Computed values

pristine β-Si3N4(0001), band of the rock of CH3 bonded to C (mixed with the rock of CH3 bonded to N; rock of CH2 bonded to C and N; the 2nd highest in wavenumber of 3 such; 3 modes per cell) at the reacting site after the step Hf(NEtMe)4 → Hf(NEtMe)3* + NEtMe*, supercell cross-section 1.5 nm² by r²SCAN+rVV10 (remark: such values missed their lab check in r2SCAN+rVV10; the product may have lower forms) → mean harmonic wavenumber weighted by IR intensity 1111 cm-1, ν̃_harm with H replaced by ²H 876 cm-1
Ir(111) with no preadsorbed species, band of the bend of CH bonded to two C and Co (mixed with the C-C stretch of CH bonded to two C and Co; the highest in wavenumber of 6 such; 2 modes per cell) at the reacting site after the step CoCp(CO)2 → Co(C5H5)(CO)* + CO*, supercell cross-section 1.0 nm² by rev-vdW-DF2 (remark: such values missed their lab check in r2SCAN+rVV10; the product may have lower forms) → mean harmonic wavenumber weighted by IR intensity 1402 cm-1
amorphous InGaZnO4 with 6.9 OH per nm², band of the Si-O stretch of O bonded to Ga and Si (one mode per cell) at the reacting site before the step O-H* + O-SiH2(NEt2)* → (O)2SiH2* + HNEt2 (earlier: SiH2(NEt2)2 binds at O-H and loses NEt2 as HNEt2), 1.2 nm² cell by r²SCAN+rVV10 (remark: such values missed their lab check in r2SCAN+rVV10; one small patch, and a learned potential made the glass) → harmonic frequency ω 976 cm-1, ν̃_harm with H replaced by ²H 961 cm-1
clean Si0.25Ge0.75(001)-2×1, gain peak (mostly the Si-H stretch of SiH bonded to two Ge and Si) in the infrared difference spectrum (after less before, reacting groups only, field normal to the surface, 20 cm-1 line width) of the step PH3(g) → PH2* + H* (at the two atoms of one dimer (bare Si and bare Si)), 2.5 nm² cell by r²SCAN+rVV10 (remark: the product may have lower forms) → harmonic frequency ω 2161 cm-1
Si(100)-(2×1) surface made up of H–Si–Si–NH2 dimers with all NH2 groups on one side of the row, band of the Si-N stretch of NH bonded to Hf and Si (one mode per cell) at the reacting site after the step N-H* + Hf(NEtMe)4 → N-Hf(NEtMe)3* + HNEtMe, supercell cross-section 1.2 nm² by r²SCAN+rVV10 (remark: the product may have lower forms) → harmonic frequency ω 857 cm-1
Rh(111) with no preadsorbed species, band of the Si-H stretch of SiH bonded to three Rh (one mode per cell) at the reacting site after the step SiH2Cl* → SiH2* + Cl* (earlier: SiH2Cl2 dissociates at its bond to Cl), supercell cross-section 1.0 nm² by r²SCAN+rVV10 (remark: such values missed their lab check in r2SCAN+rVV10; the product may have lower forms) → harmonic frequency ω 2160 cm-1, anharmonic frequency (Morse estimate) 2078 cm-1, ν̃_harm with H replaced by ²H 1557 cm-1
(101) surface of α-cristobalite SiO2 with 4.9 Q³ silanols/nm², band of the antisymmetric W-F stretch of F bonded to W (mixed with the motion of the slab's own bonds; the higher in wavenumber of 2 such; 2 modes per cell) at the reacting site after the step O-SiMe3* + WF6 → O-WF5* + SiMe3F (earlier: SiMe3(NMe2) binds at O-H and loses NMe2 as HNMe2), supercell cross-section 1.6 nm² by r²SCAN+rVV10 (remark: such values missed their lab check in r2SCAN+rVV10; the product may have lower forms; less sure, as it couples to atoms that were held) → mean harmonic wavenumber weighted by IR intensity 681 cm-1, ν̃_harm with H replaced by ²H 680 cm-1
Mo(110) with no preadsorbed species, band of the O-C stretch of CH bonded to two C and O (mixed with the C-C stretch of CH3 bonded to C; one mode per cell) at the reacting site after the step AlMe2(OiPr) → AlMe(OiPr)* + Me*, supercell cross-section 1.1 nm² by r²SCAN+rVV10 (remark: such values missed their lab check in r2SCAN+rVV10; the product may have lower forms) → harmonic frequency ω 824 cm-1, ν̃_harm with H replaced by ²H 726 cm-1
wurtzite gallium nitride [P6_3mc], complex of a Ga vacancy and a substitutional Al impurity at the Ga site, charge -3, C1 symmetry, local vibrational mode: the highest of 5 found about its light atoms, mainly a stretch of N-Al by HSE06 at r²SCAN's lattice → harmonic frequency ω 862 cm-1
Ge(100)-(2×1) surface made up of H–Ge–Ge–SH dimers with all SH groups on one side of the row, band of the antisymmetric C-H stretch of CH3 bonded to Si (6 modes per cell) at the reacting site after the step S-H* + SiMe3(NMe2) → S-SiMe3* + HNMe2, supercell cross-section 1.3 nm² by rev-vdW-DF2 (remark: the product may have lower forms) → mean harmonic wavenumber weighted by IR intensity 3016 cm-1
θ-alumina [C2/m], complex of a H interstitial and a substitutional Ga impurity at the Al site, charge +1, C1 symmetry, local vibrational mode: the highest of 3, mainly a stretch of O-H by HSE06 at r²SCAN's lattice (remark: rough, as the stretch pulls hard on its neighbours) → harmonic mode frequency ω (100-site supercell, Brillouin zone sampled at one point) 1869 cm-1
Ru(0001) with 0.25 ML of O in hcp hollows, (2×2), band of the rock of CH3 bonded to C (the higher in wavenumber of 2 such; one mode per cell) at the reacting site after the step Pt(MeCp)Me3 → Pt(MeCp)Me2* + Me*, supercell cross-section 1.0 nm² by r²SCAN+rVV10 (remark: such values missed their lab check in r2SCAN+rVV10; the product may have lower forms) → harmonic frequency ω 1034 cm-1, ν̃_harm with H replaced by ²H 850 cm-1
anatase titanium dioxide [I4_1/amd], complex of a substitutional N impurity at the O site and a substitutional N impurity at the O site, charge +4, C2 symmetry, local vibrational mode: the only one, mainly a stretch of N-N by RPBE at r²SCAN's lattice (remark: its lab check passed, but had no case like this) → harmonic frequency ω 2252 cm-1
wurtzite AlN [P63mc], Be on Al's site next to C on N's site, charge +4, C1 symmetry, local vibrational mode: the 2nd highest of 3, shared by the defect's Be and C by PBEsol at r²SCAN's lattice → harmonic mode frequency ω (72-site supercell, Brillouin zone sampled at one point) 1074 cm-1
cuprite (cuprous oxide), complex of a H interstitial and a substitutional Zn impurity at the Cu site, charge 0, C1 but nearly Cs symmetry, local vibrational mode: the highest of 3, mainly a stretch of Zn-H by HSE06 at r²SCAN's lattice (remark: the structure may be metastable in r2SCAN) → harmonic frequency ω 1602 cm-1
clean monoclinic ZrO2(-111) surface, band of the antisymmetric C-H stretch of CH3 bonded to N (the higher in wavenumber of 2 such; one mode per cell) at the reacting site after the step SiMe3(NMe2) → SiMe3* + NMe2*, supercell cross-section 1.3 nm² by rev-vdW-DF2 (remark: such values missed their lab check in r2SCAN+rVV10; the product may have lower forms) → harmonic frequency ω 2981 cm-1